compound	space group	functional	mean atomic volume [A^3/atom]
orthorhombic RbY₂CuS₄	Cmcm	DFT (r2SCAN)	23.4
trigonal Ba₂SrSi₆O₁₂N₂	P3̄	DFT (r2SCAN)	13.5